Calculated properties

Compound; Symmetry; Case; Theory; Remark; Largest spin moment on one atom [μB]
CuSiO3; Pmma; -2.4% biaxial strain in the (001) plane; mBEEF; not the ground state; 0.712
trigonal TiVS2Se2; P-3m1; -; HSE; -; 1.394